First-principles data

When MoW2Si6 (No. 21) (+1.6% biaxial strain in the (001) plane) is calculated with DFT-PBE, the lattice parameter a is 4.686 angstrom, the b-axis length is 8.126 angstrom, the c lattice constant is 6.566 angstrom, the crystallographic density Dx is 8.396 g/cm³, the mean distance to the closest neighbouring atom is 2.564 angstrom and the shortest bond length from W to its first coordination sphere is 2.582 angstrom.
When wurtzite gallium nitride (No. 186) is calculated with PET-OMAD-S (machine-learned potential), the lowest optical-branch frequency at the BZ center (negative for an imaginary mode) is 132.5 1/cm.
We ran DFT-r2SCAN on BaSr2Sn3O9 (P4/mmm) and found that its formation energy per atom is -2.49 eV/atom.
We ran PET-OMat-S (machine-learned potential) on SnSc2PbO6 (No. 123) (remark: without LO-TO splitting) and found that its highest-frequency Γ mode without LO–TO splitting is 655 1/cm.
When FeSbS4 (No. 8) is calculated with PBE+D3(BJ), the formation energy per atom is -0.25 eV/atom.
We ran DFT-PBE on Ga3Y (No. 221) (on the lattice of YAl3) and found that its incompressibility is 71 GPa.
When GaCoMn2N (No. 123) (+4.5% shear strain between [100] and [001]) is calculated with DFT-PBE, the mean distance to the closest neighbouring atom is 2.029 angstrom, the shortest bond length from Ga to its first coordination sphere is 2.614 angstrom and the first-shell Ga bond distance (max.) is 2.734 angstrom.
We ran LAK on NbWAl10 (P312) (+1% biaxial strain in the (0001) plane) (remark: doubtful) and found that its electronic density of states near the Fermi level (within about 0.4 eV) is 0.260 states/eV per atom.
We ran DFT-r2SCAN on BiY3O4Se2 (No. 38) and found that its lattice parameter a is 5.424 angstrom, its b-axis length is 5.429 angstrom, its c lattice constant is 12.11 angstrom, its crystallographic density Dx is 6.499 g/cm³, its mean distance to the closest neighbouring atom is 2.433 angstrom and its shortest bond length from Y to its first coordination sphere is 2.225 angstrom.
When Ta2IrCo5 (Amm2) is calculated with DFT-PBEsol, the V/N is 12.2 Å3/atom.
When Zn6S3SeTe2 (No. 25) is calculated with MACE-MPA-0 (machine-learned potential) (remark: without LO-TO splitting), the highest-frequency Γ mode without LO–TO splitting is 274 1/cm.
We ran HSEsol on AlScN2 (No. 156) and found that its calculated band gap Eg is 4.50 eV.
When In8PAs7 (No. 121) (+0.75% biaxial strain in the (110) plane) is calculated with MACE-MPA-0 (machine-learned potential), the V/N is 29.5 Å3/atom.
When AlCuPt2 (No. 123) (-1% biaxial strain in the (100) plane) is calculated with DFT-PBE, the c lattice constant is 3.496 angstrom, the crystallographic density Dx is 14.28 g/cm³, the mean distance to the closest neighbouring atom is 2.641 angstrom, the shortest bond length from Al to its first coordination sphere is 2.641 angstrom, the first-shell Al bond distance (max.) is 2.827 angstrom and the out-of-plane strain normal to (100) is 1.009 %.
We ran r2SCAN0 on GaSc3N4 (No. 65) and found that its calculated band gap Eg is 2.59 eV.
When ScBN2 (No. 187) is calculated with rev-vdW-DF2, the V/N is 14.2 Å3/atom.